{"compound": "monoclinic ZrO2", "space_group": "P2_1/c", "system": "Cd-on-Zr substitution (Cd_Zr), net spin 1 μB at charge -1 and 0 μB at charge -2", "method": "r2SCAN meta-GGA", "remark": "one charge is never the lowest (negative U); from an extrapolated curve; such values missed their lab check", "E_rel (q = -1, from the q = -2 geometry) [eV]": 0.66, "mean number of phonons emitted (Huang–Rhys factor) on relaxing in charge state -1 from the charge -2 geometry": 17}
{"compound": "α-cristobalite SiO2(101) with 4.9 single silanols per nm²", "system": "reaction O-AlMe(OiPr)* + N2O → O-Al(OMe)(OiPr)* + N2 (oxidant's insertion; following O-H* + AlMe2(OiPr) → O-AlMe(OiPr)* + CH4; the grafted Al is bonded to one O and one OH of the surface), 1.63 nm² cell", "method": "transition-state theory on r2SCAN+rVV10", "remark": "not checked against measurements", "log10(r/s⁻¹) per free site from the gas at 1 Torr and 100 °C": -16.9, "log10(r/s⁻¹) per free site from the gas at 1 Torr and 200 °C": -12.8, "log10(r/s⁻¹) per free site from the gas at 1 Torr and 300 °C": -10.1, "log10(r/s⁻¹) per free site from the gas at 1 Torr and 400 °C": -8.1, "log10 k for the surface reaction of the adsorbed reactant (k in s⁻¹, 100 °C)": -10.7, "log10 k for the surface reaction of the adsorbed reactant (k in s⁻¹, 200 °C)": -5.9}
{"compound": "monoclinic As2Te3", "system": "Ag in an interstitial position (Ag_i)", "method": "r2SCAN+rVV10", "distance between Ag and its nearest neighbor As in the +1 charge state [Å]": 2.65}
{"compound": "luzonite Ga3AlAs4", "space_group": "P-43m", "system": "Na on Al's site, an ordered alloy, with the pure elements as reservoirs", "method": "HSE06 hybrid DFT", "remark": "not checked against measurements", "defect formation enthalpy with the Fermi energy at midgap [eV]": 2.68, "favoured charge state with the Fermi energy at the middle of the band gap [e]": -2, "E_f(q = 0, EF = E_VBM) [eV]": 3.30, "E_f(q = -1, EF = E_VBM) [eV]": 3.61, "E_f(q = -2, EF = E_VBM) [eV]": 4.35}
{"compound": "gaseous Mo(CO)2(NH3)", "system": "name: amminedicarbonylmolybdenum", "method": "binary-encounter-Bethe (BEB) theory on G0W0 levels//ωB97X-D3(BJ)", "remark": "not checked against measurements; a ground state's spin is unsure", "total electron ionization cross section at 8 eV [Å²]": 0.995, "total electron ionization cross section at 10 eV [Å²]": 2.48, "total electron ionization cross section at 12 eV [Å²]": 3.73, "total electron ionization cross section at 15 eV [Å²]": 5.80, "total electron ionization cross section at 20 eV [Å²]": 9.39, "total electron ionization cross section at 30 eV [Å²]": 14.2}
{"compound": "a-Ga2O3", "system": "O atom (bonded to 3 Ga; 3.66 Å from the defect) at interstitial H (charge -1; as a hydroxyl; nearest metals Ga at 2.5 Å, Ga at 2.5 Å, Ga at 2.7 Å, Ga at 3.2 Å and Ga at 3.2 Å)", "method": "r2SCAN meta-GGA", "remark": "not checked against measurements; a learned potential made the glass; metals trap two of the electrons; without the cell's charged background, about 0.2 eV higher per unit of positive charge; with the core hole its sign may differ", "initial-state chemical shift of the O 1s binding energy from its mean in the defect-free film [eV]": -0.46, "initial-state O 1s core-level binding energy shift relative to the same atom in the defect-free structure [eV]": 0.10}
{"compound": "underdense amorphous InGaZnO4 of density 5.53 g/cm³", "system": "Zn atom (neighbours O at 1.92, 1.92 and 2.06 Å; H at 1.72 Å; nearest metal In at 2.80 Å; 1.72 Å from the defect) at an O vacancy with one H 2.2 Å away (charge -1; as H on metal; the missing O was bonded to 2 In and 1 Ga; the metals nearest to the vacant site are In at 1.4 Å, In at 1.9 Å, Ga at 2.9 Å, Zn at 3.0 Å and Ga at 3.1 Å)", "method": "r2SCAN meta-GGA", "remark": "such values missed their lab check; a learned potential made the glass; it may ionize in a larger cell; metals trap two of the electrons, and in HSE06 such forms are almost never as stable as charge +1", "QCC C_Q for Zn-67 [MHz]": -27.9, "asymmetry ηQ of the quadrupole coupling tensor": 0.59}
{"compound": "HfO2:Ce (Pca2₁, Ce on 12.5% of cation sites)", "system": "clamped to the polar phase's (001) plane at 0% biaxial strain, in its own lowest orientation, one quasi-random Hf28Ce4O64 cell", "method": "r2SCAN meta-GGA", "remark": "not checked against measurements", "shortest axis of the pseudocubic unit cell [Å]": 5.085, "intermediate axis length of the pseudocubic unit cell [Å]": 5.121, "longest pseudocubic lattice parameter [Å]": 5.289}